Calculated properties

PBEsol+DMFT run on trigonal C2P2Ti3V in P-3m1 finished: highest long-lived on-site d-electron moment in the paramagnetic (PM) phase = 0.154 Bohr magnetons, maximum short-time (τ = 0) d-shell moment = 1.786 Bohr magnetons, quasiparticle mass enhancement 1/Z = 1.127
PBEsol+DMFT run on TaMo2C2 in R-3m finished: highest long-lived on-site d-electron moment in the paramagnetic (PM) phase = 0.103 Bohr magnetons, maximum short-time (τ = 0) d-shell moment = 1.759 Bohr magnetons, quasiparticle mass enhancement 1/Z = 1.104
PBEsol+DMFT run on Ti4FeCo3 in I4/mmm, I4/mmm order with 42% unlike pairs finished: highest long-lived on-site d-electron moment in the paramagnetic (PM) phase = 0.446 Bohr magnetons, maximum short-time (τ = 0) d-shell moment = 1.692 Bohr magnetons, quasiparticle mass enhancement 1/Z = 1.561
PBEsol+DMFT run on tetragonal ordered Na0.5Li0.5BaNb2O6 in I4/mmm, at 3 GPa finished: highest long-lived on-site d-electron moment in the paramagnetic (PM) phase = 0.120 Bohr magnetons, maximum short-time (τ = 0) d-shell moment = 1.421 Bohr magnetons, quasiparticle mass enhancement 1/Z = 1.145
PBEsol+DMFT run on trigonal intermetallic CoNi3Mn2 in P3m1 finished: highest long-lived on-site d-electron moment in the paramagnetic (PM) phase = 0.891 Bohr magnetons, maximum short-time (τ = 0) d-shell moment = 2.141 Bohr magnetons, quasiparticle mass enhancement 1/Z = 2.016
PBEsol+DMFT run on tetragonal vanadium nickel sulfide VNi4S4 in I-42m, in the HfNi4S4 lattice finished: highest long-lived on-site d-electron moment in the paramagnetic (PM) phase = 0.455 Bohr magnetons, maximum short-time (τ = 0) d-shell moment = 1.839 Bohr magnetons, quasiparticle mass enhancement 1/Z = 2.195
PBEsol+DMFT run on cubic intermetallic MnAg2Sn in Fm-3m, in the MnPd2Sn lattice finished: highest long-lived on-site d-electron moment in the paramagnetic (PM) phase = 3.629 Bohr magnetons, maximum short-time (τ = 0) d-shell moment = 3.724 Bohr magnetons
PBEsol+DMFT run on hexagonal intermetallic CoPd5 in P-6m2, +1.6% (0001) biaxial strain, out-of-plane dimension fixed finished: highest long-lived on-site d-electron moment in the paramagnetic (PM) phase = 1.896 Bohr magnetons, maximum short-time (τ = 0) d-shell moment = 2.054 Bohr magnetons
PBEsol+DMFT run on MnRh2Pb4 in P4/mmm (remark: not the ground state) finished: highest long-lived on-site d-electron moment in the paramagnetic (PM) phase = 3.688 Bohr magnetons, maximum short-time (τ = 0) d-shell moment = 3.793 Bohr magnetons
PBEsol+DMFT run on monoclinic Cl6GeMn2 in C2/m finished: highest long-lived on-site d-electron moment in the paramagnetic (PM) phase = 4.870 Bohr magnetons, maximum short-time (τ = 0) d-shell moment = 4.883 Bohr magnetons
PBEsol+DMFT run on monoclinic intermetallic IrCo2Ni2 in C2/m finished: highest long-lived on-site d-electron moment in the paramagnetic (PM) phase = 0.873 Bohr magnetons, maximum short-time (τ = 0) d-shell moment = 1.658 Bohr magnetons, quasiparticle mass enhancement 1/Z = 2.144
PBEsol+DMFT run on monoclinic calcium ruthenium nitride Ca2Ru2N3 in C2/m finished: highest long-lived on-site d-electron moment in the paramagnetic (PM) phase = 0.132 Bohr magnetons, maximum short-time (τ = 0) d-shell moment = 1.597 Bohr magnetons, quasiparticle mass enhancement 1/Z = 1.143
PBEsol+DMFT run on orthorhombic intermetallic Ba3Co in Cmmm finished: highest long-lived on-site d-electron moment in the paramagnetic (PM) phase = 0.585 Bohr magnetons, maximum short-time (τ = 0) d-shell moment = 1.250 Bohr magnetons, quasiparticle mass enhancement 1/Z = 1.716
PBEsol+DMFT run on tetragonal intermetallic CoPtPdNi5 in P4/mmm, [110] axis strained uniaxially by -0.5% finished: highest long-lived on-site d-electron moment in the paramagnetic (PM) phase = 1.557 Bohr magnetons, maximum short-time (τ = 0) d-shell moment = 1.854 Bohr magnetons
PBEsol+DMFT run on hexagonal vanadium(II) selenide in P63/mmc, -2.4% isotropic strain within the (10-10) plane (remark: not the ground state) finished: highest long-lived on-site d-electron moment in the paramagnetic (PM) phase = 2.917 Bohr magnetons, maximum short-time (τ = 0) d-shell moment = 3.077 Bohr magnetons
PBEsol+DMFT run on L12 NbRu3 in Pm-3m, [110] axis strained uniaxially by -1.2% finished: highest long-lived on-site d-electron moment in the paramagnetic (PM) phase = 0.159 Bohr magnetons, maximum short-time (τ = 0) d-shell moment = 1.703 Bohr magnetons, quasiparticle mass enhancement 1/Z = 1.210
PBEsol+DMFT run on monoclinic scandium copper oxide Sc4CuO7 in C2/m finished: highest long-lived on-site d-electron moment in the paramagnetic (PM) phase = 0.735 Bohr magnetons, maximum short-time (τ = 0) d-shell moment = 0.905 Bohr magnetons
PBEsol+DMFT run on FeAu2Ga in Fm-3m (remark: not the ground state) finished: highest long-lived on-site d-electron moment in the paramagnetic (PM) phase = 2.618 Bohr magnetons, maximum short-time (τ = 0) d-shell moment = 2.761 Bohr magnetons
PBEsol+DMFT run on orthorhombic calcium molybdenum oxide CaMo2O5 in Pmmn finished: highest long-lived on-site d-electron moment in the paramagnetic (PM) phase = 0.141 Bohr magnetons, maximum short-time (τ = 0) d-shell moment = 1.607 Bohr magnetons, quasiparticle mass enhancement 1/Z = 1.110
PBEsol+DMFT run on tetragonal intermetallic Ta5Mn4Ni in P4/mmm, +3% (001) biaxial strain, out-of-plane dimension fixed finished: highest long-lived on-site d-electron moment in the paramagnetic (PM) phase = 0.222 Bohr magnetons, maximum short-time (τ = 0) d-shell moment = 1.793 Bohr magnetons, quasiparticle mass enhancement 1/Z = 1.285
PBEsol+DMFT run on orthorhombic intermetallic TaRh in Pmma finished: highest long-lived on-site d-electron moment in the paramagnetic (PM) phase = 0.065 Bohr magnetons, maximum short-time (τ = 0) d-shell moment = 1.255 Bohr magnetons, quasiparticle mass enhancement 1/Z = 1.034
PBEsol+DMFT run on Cu3Ni3Cd2 in Pmmm finished: highest long-lived on-site d-electron moment in the paramagnetic (PM) phase = 0.184 Bohr magnetons, maximum short-time (τ = 0) d-shell moment = 0.949 Bohr magnetons, quasiparticle mass enhancement 1/Z = 1.535
PBEsol+DMFT run on trigonal ordered Na0.5Li0.5NbSe2 in P-3m1 finished: highest long-lived on-site d-electron moment in the paramagnetic (PM) phase = 0.077 Bohr magnetons, maximum short-time (τ = 0) d-shell moment = 1.686 Bohr magnetons
PBEsol+DMFT run on rhombohedral manganese tin oxide MnSn3O8 in R-3m finished: highest long-lived on-site d-electron moment in the paramagnetic (PM) phase = 3.080 Bohr magnetons, maximum short-time (τ = 0) d-shell moment = 3.273 Bohr magnetons
PBEsol+DMFT run on monoclinic iron germanide Fe9Ge in C2/m, [001] axis strained uniaxially by +0.8% finished: highest long-lived on-site d-electron moment in the paramagnetic (PM) phase = 2.158 Bohr magnetons, maximum short-time (τ = 0) d-shell moment = 2.506 Bohr magnetons
PBEsol+DMFT run on RhPtNiGa in F-43m finished: highest long-lived on-site d-electron moment in the paramagnetic (PM) phase = 0.626 Bohr magnetons, maximum short-time (τ = 0) d-shell moment = 1.177 Bohr magnetons, quasiparticle mass enhancement 1/Z = 2.179
PBEsol+DMFT run on trigonal C4SiTa2Ti in P3m1, P3m1 ordering, 30% unlike pairs finished: highest long-lived on-site d-electron moment in the paramagnetic (PM) phase = 0.091 Bohr magnetons, maximum short-time (τ = 0) d-shell moment = 1.475 Bohr magnetons, quasiparticle mass enhancement 1/Z = 1.033
PBEsol+DMFT run on W2Ir3Co3 in P-6m2, +1.5% biaxial strain in the (11-20) plane finished: highest long-lived on-site d-electron moment in the paramagnetic (PM) phase = 0.353 Bohr magnetons, maximum short-time (τ = 0) d-shell moment = 1.507 Bohr magnetons, quasiparticle mass enhancement 1/Z = 1.482
PBEsol+DMFT run on rhombohedral AsF6Rh in R-3 finished: highest long-lived on-site d-electron moment in the paramagnetic (PM) phase = 0.046 Bohr magnetons, maximum short-time (τ = 0) d-shell moment = 0.795 Bohr magnetons
PBEsol+DMFT run on orthorhombic tungsten titanium iridium oxide WTi2IrO8 in Cmm2, at 10 GPa finished: highest long-lived on-site d-electron moment in the paramagnetic (PM) phase = 0.033 Bohr magnetons, maximum short-time (τ = 0) d-shell moment = 1.190 Bohr magnetons, quasiparticle mass enhancement 1/Z = 1.020
PBEsol+DMFT run on orthorhombic chromium monoboride finished: highest long-lived on-site d-electron moment in the paramagnetic (PM) phase = 0.218 Bohr magnetons, maximum short-time (τ = 0) d-shell moment = 1.865 Bohr magnetons, quasiparticle mass enhancement 1/Z = 1.244
PBEsol+DMFT run on monoclinic copper chromium selenide Cu2CrSe4 in C2 finished: highest long-lived on-site d-electron moment in the paramagnetic (PM) phase = 0.342 Bohr magnetons, maximum short-time (τ = 0) d-shell moment = 2.010 Bohr magnetons, quasiparticle mass enhancement 1/Z = 1.185